Formula; Space group; System; Method; Remark; Result
rutile TiO2 with 4 Mg for Ti and 8 Ta for Ti in 12 formula units; -; lowest arrangement found, stress-free, space group P42/mnm, the ideal rutile cell's axes a ≤ b, single domain at 0 K and fixed strain; r2SCAN+rVV10 with PBEsol's Born charges and ε∞; "this method missed its lab check; undoped rutile TiO2 comes out much too soft"; "permittivity between fields of ±1 MV/cm (along c) 30.7; polarization induced by 1 MV/cm (along c) 2.63 μC/cm²; energy density stored at 1 MV/cm (along c) 1.32 J/cm³"
clean (0001) face of Al2O3 in the alpha phase; -; C atom (bonded to 3 H and C) of intact adsorbed EtSH, coverage 0.73 per nm²; r2SCAN ΔSCF on r2SCAN+rVV10 geometries; not checked against measurements; "core-level C 1s binding-energy shift (relative to C bonded to 3 H and C in gaseous EtSH) -0.34 eV; initial-state part of the C 1s shift (relative to C bonded to 3 H and C in gaseous EtSH) 0.59 eV; final-state (screening) part of the C 1s shift (relative to C bonded to 3 H and C in gaseous EtSH) -0.93 eV"
rock salt AlN with Ca on 16.7% of the cation sites and Zr on 16.7% of the cation sites; -; stress-free, one quasi-random Al32Ca8Zr8N48 cell; HSE06 on r2SCAN+rVV10 geometries; not checked against measurements; "highest filled level relative to the wurtzite phase's (aligned at the anions) 0.05 eV; lowest empty level relative to the wurtzite phase's (aligned at the anions) -0.05 eV"
gas-phase dissociative ionization e⁻ + Ir(allyl)(CO)3 → Ir(CO)3⁺ + allyl + 2 e⁻; -; -; PBE0-D3(BJ)//ωB97X-D3(BJ); not checked against measurements; thermochemical threshold energy at 0 K 10.56 eV
cubic aluminum; Fm-3m; ledge along [010] on the (100)-oriented surface, unreconstructed, one layer high; RPBE on rescaled PBEsol geometries; "not checked against measurements; not converged with the slab's thickness or the k-mesh; not resolved from the numerical error"; step-step repulsion coefficient A (in an energy per length of A/w² for terraces of width w) -127 meV Å
Ca2Ag7; Cmcm; r2SCAN structure, axes b < a < c; r2SCAN + Boltzmann transport with a constant relaxation time; this method missed its lab check on Hall coefficients for a constant mean free path; "ordinary weak-field Hall coefficient at 295 K (negative if electron-like) (field along a) 2.99 ×10⁻¹⁰ m³/C; ordinary weak-field Hall coefficient at 295 K (negative if electron-like) (field along b) 1.32 ×10⁻¹⁰ m³/C; ordinary weak-field Hall coefficient at 295 K (negative if electron-like) (field along c) 4.80 ×10⁻¹⁰ m³/C; ordinary weak-field Hall coefficient at 295 K (negative if electron-like) (averaged over directions) 3.04 ×10⁻¹⁰ m³/C"
free-standing ZrO2 slab (parent phase: monoclinic P21/c, orientation: (-111), cation layers: 5); -; with 4 × (O replaced by NH) on each face per 44 Å² cell; r2SCAN+rVV10; not checked against measurements; "surface stress along the cell's 6.76 Å edge (positive if tensile) 1.91 N/m; surface stress perpendicular to the cell's 6.76 Å edge (positive if tensile) 2.17 N/m; magnitude of the shear surface stress along the cell's 6.76 Å edge 0.20 N/m"
ferroelectric orthorhombic hafnia; -; complex of a H interstitial defect and a H interstitial defect, in its lowest form at each charge; DD-r2SCAN; not checked against measurements; "relaxation volume (charge -2, Fermi level at the valence band top) 6.7 Å³; relaxation volume (charge -2, Fermi level at the conduction band bottom) 3.1 Å³; slope of the formation energy with tensile biaxial strain in the (001) plane (charge -2, Fermi level at the valence band top) -47 meV/%; slope of the formation energy with tensile strain under uniaxial stress along [100] (charge -2, Fermi level at the valence band top) 71 meV/%"